Computed values

Q: What does SG4 give for Zr6CN4O [C2] (+3% biaxial strain in the (001) plane)?
A: The density of states within about 0.4 eV of the Fermi level is 0.317 states/eV per atom.